{"compound": "Si", "system": "Cd_Si, net spin 3 μB at charge +1 and 2 μB at charge 0", "method": "DD-r2SCAN", "remark": "the spin is unsure", "offset ΔQ of the potential energy curve minima for charge states +1 and 0 [amu^½ Å]": 1.40, "largest atom displacement on changing charge state, +1/0 [angstrom]": 0.09}
{"compound": "4H-SiC", "system": "P_C-Sc_Si, on the quasi-cubic site of C and the quasi-cubic site of Si, net spin 1 μB at charge +1 and 0 μB at charge 0", "method": "HSE06", "offset ΔQ of the potential energy curve minima for charge states +1 and 0 [amu^½ Å]": 0.94, "largest atom displacement on changing charge state, +1/0 [angstrom]": 0.11}
{"compound": "sapphire (Al₂O₃)", "system": "Niᵢ, net spin 1 μB at charge +3 and 2 μB at charge +2", "method": "DD-r2SCAN", "offset ΔQ of the potential energy curve minima for charge states +3 and +2 [amu^½ Å]": 1.45, "largest atom displacement on changing charge state, +3/+2 [angstrom]": 0.13}
{"compound": "MgO", "space_group": "Fm-3m", "system": "Pt on Mg's site, net spin 1 μB at charge +1 and 2 μB at charge 0", "method": "DD-r2SCAN", "offset ΔQ of the potential energy curve minima for charge states +1 and 0 [amu^½ Å]": 1.67, "largest atom displacement on changing charge state, +1/0 [angstrom]": 0.17}
{"compound": "Ga1 N1", "system": "Cd_Ga-Vac_Ga, net spin 3 μB at charge -1 and 2 μB at charge -2", "method": "HISS", "remark": "the spin is unsure; the pair isn't bound at some charges", "offset ΔQ of the potential energy curve minima for charge states -1 and -2 [amu^½ Å]": 1.82, "largest atom displacement on changing charge state, -1/-2 [angstrom]": 0.11}
{"compound": "wurtzite AlN", "space_group": "P63mc", "system": "Ti on Al's site, net spin 0 μB at charge +1 and 1 μB at charge 0", "method": "HISS", "offset ΔQ of the potential energy curve minima for charge states +1 and 0 [amu^½ Å]": 1.03, "largest atom displacement on changing charge state, +1/0 [angstrom]": 0.10}
{"compound": "beta-Si₃N₄", "system": "C_N-Vac_N, on the N site with 3 Si neighbours at a mean 1.73 Å and the N site with 3 Si neighbours at a mean 1.74 Å, net spin 1 μB at charge -1 and 0 μB at charge -2, in a metastable form at charge -2", "method": "HISS", "remark": "the pair isn't bound at some charges", "offset ΔQ of the potential energy curve minima for charge states -1 and -2 [amu^½ Å]": 2.55, "largest atom displacement on changing charge state, -1/-2 [angstrom]": 0.36}